{"compound": "Ag4SrBaGe2Si2", "space_group": "No. 38", "system": "+4.5% biaxial (001) strain at constant perpendicular cell length", "method": "HSE06", "calculated energy gap [eV]": 0.0}